DFT results

transition-state theory on optB88-vdW//r2SCAN+rVV10 run on non-crystalline SiO2 with 4.1 surface OH groups per square nanometer, reaction Ru(tmm)(CO)3 → Ru(tmm)(CO)2* + CO (Ru(tmm)(CO)3 = tricarbonyl(trimethylenemethane)ruthenium) at a full inhibitor layer of pivalic acid (bound by tBuCOOH + OH* → C5H9O2* + H2O; 2.8 per nm²), lateral cell area 1.45 nm², under 10 Pa of gas (remark: not checked against measurements; one patch of a glass that a learned potential made; the slab has a lower form; with estimated vibrations) finished: log10 of the rate constant from the adsorbed state in s⁻¹ at 250 °C = -12.1
HSE06 on r2SCAN geometries run on a-InGaZnO4 model prepared by cooling at 270 K/ps, O atom (bonded to 2 Ga and 2 Zn; 3.41 Å from the defect) at interstitial H (charge +1; as a hydroxyl; nearest metals Ga at 2.5 Å, Zn at 2.5 Å, Ga at 2.7 Å, Ga at 3.4 Å and In at 3.4 Å) (remark: such values missed their lab check; a learned potential made the glass) finished: ¹⁷O C_Q = -1.97 MHz